| Formula | System | Functional | Remark | Molecular adsorption energy, E(surface + molecule) − E(surface) − E(molecule) [eV] |
|---|---|---|---|---|
| a-Si3N4 surface bearing 4.3 NH2 groups and 4.3 NH groups per nm² | tetrakis(tert-butoxo)hafnium adsorbed on a full inhibitor layer of acetylacetone (enol) (bound by Hacac + NH2* → C5H7O2* + NH3; 3.4 per nm²), less one molecule per cell,, 1.16 nm² periodic slab model | r2SCAN+rVV10 | not checked against measurements; crowded by its periodic images; one patch of a glass that a learned potential made; the slab has a lower form | -1.44 |
| amorphous HfO2 with 6.7 OH per nm² | tetrakis(dimethylamido)hafnium adsorbed on a full inhibitor layer of butylphosphonic acid (bound by BuPO3H2 + OH* → PC4H10O3* + H2O; 3.3 per nm²), less one molecule per cell,, 1.19 nm² cell | r2SCAN+rVV10 | not checked against measurements; one patch of a glass that a learned potential made | -1.02 |
| amorphous SiO2 surface with an OH density of 4.1 nm⁻² | tetrakis(dimethylamido)hafnium adsorbed on a full inhibitor layer of pivalic acid (bound by tBuCOOH + OH* → C5H9O2* + H2O; 2.8 per nm²), less one molecule per cell,, 1.45 nm² periodic slab model | ωB97M-V//r2SCAN+rVV10 | not checked against measurements; one patch of a glass that a learned potential made; the slab has a lower form | -1.08 |
| amorphous MoO3 with 4.1 × 10¹⁴ OH/cm² (model of Mo native oxide) | HfCl4 adsorbed on a full inhibitor layer of aniline (bound by aniline + OH* → C6H6N* + H2O; 2.7 per nm²), 1.46 nm² periodic slab model | optB88-vdW//r2SCAN+rVV10 | not checked against measurements; one patch of a glass that a learned potential made | -1.30 |
| amorphous Al2O3 surface with an OH density of 7.2 nm⁻² | bis(tert-butylimido)bis(dimethylamido)molybdenum adsorbed on a full inhibitor layer of butylphosphonic acid (bound by BuPO3H2 + OH* → PC4H10O3* + H2O; 5.4 per nm²), less one molecule per cell,, 1.11 nm² periodic slab model | r2SCAN+rVV10 | not checked against measurements; crowded by its periodic images; one patch of a glass that a learned potential made; the reference layer relaxed to a lower form; the slab has a lower form | -0.92 |
| clean TiN(100) | tricarbonyl(1,3-cyclohexadiene)ruthenium adsorbed on a full inhibitor layer of acetylacetone (enol) (bound by Hacac → C5H7O2* + ½ H2; 3.4 per nm²), less one molecule per cell,, 1.78 nm² periodic slab model | r2SCAN+rVV10 | not checked against measurements; its electronic state is in doubt | -0.46 |
| amorphous Ta2O5 surface with an OH density of 4.7 nm⁻² | HfCl4 adsorbed, 1.27 nm² periodic slab model | ωB97M-V//r2SCAN+rVV10 | not checked against measurements; one patch of a glass that a learned potential made; the slab has a lower form | -2.36 |
| bare W(110) | HfCl4 adsorbed on a full inhibitor layer of thiophene (bound by thiophene → C4H4S*; 2.7 per nm²), less one molecule per cell,, 1.48 nm² cell | rev-vdW-DF2//r2SCAN+rVV10 | not checked against measurements | -2.31 |
| bare NiSi(010), in the setting Pnma, whose b is the shortest axis | HfCl4 adsorbed on a full inhibitor layer of butanethiol (bound by BuSH → C4H9S* + H*; 4.4 per nm²), 1.13 nm² cell | optB88-vdW//r2SCAN+rVV10 | not checked against measurements; the slab has a lower form | -0.80 |
| bare Cu(111) | isopropoxodimethylaluminium adsorbed on a full inhibitor layer of butanethiol (bound by BuSH → C4H9S* + ½ H2; 6.1 per nm²), 1.48 nm² cell | r2SCAN+rVV10 | not checked against measurements | -0.38 |
| amorphous TiO2 with 4.1 OH per nm² | H2O adsorbed on a full inhibitor layer of bis(dimethylamino)dimethylsilane (bound by SiMe2(NMe2)2 + H* → SiC4H12N* + C2H7N; 2.0 per nm²), 1.46 nm² cell | r2SCAN+rVV10 | this method missed its lab check on layers' densities and losses; one patch of a glass that a learned potential made | -0.80 |
| clean Mo(110) | MoCl5 adsorbed on a full inhibitor layer of 1,2,4-triazole (bound by triazole → C2H3N3*; 2.6 per nm²), 1.54 nm² periodic slab model | optB88-vdW//r2SCAN+rVV10 | not checked against measurements | -2.24 |
| clean Ru(0001) | benzoic acid adsorbed, 1.01 nm² periodic slab model | RPBE//r2SCAN+rVV10 | not checked against measurements | -0.38 |
| hydroxylated monoclinic ZrO2(-111) with 4.5 bridging OH nm⁻² | H2 adsorbed on a full inhibitor layer of 3-hexyne (bound by hexyne + H* → C6H11*; 3.0 per nm²), 1.33 nm² periodic slab model | r2SCAN+rVV10 | this method missed its lab check on layers' densities and losses | -0.08 |
| model of the native oxide film on cobalt, wurtzite CoO(0001) with bridging OH at a surface density of 5.7 nm⁻² | MoCl5 adsorbed on a full inhibitor layer of acetylacetone (enol) (bound by Hacac + OH* → C5H7O2* + H2O; 2.8 per nm²), 1.40 nm² periodic slab model | optB88-vdW//r2SCAN+rVV10 | not checked against measurements; a surface atom is drawn up, over an unknown barrier; includes a rearrangement of the surface; its electronic state is in doubt; this method nearly closes the oxide's gap | -3.29 |
| H–Si(110) (every top-layer Si singly H-terminated) | B2H6 adsorbed, 1.25 nm² periodic slab model | ωB97M-V//r2SCAN+rVV10 | not checked against measurements | -0.23 |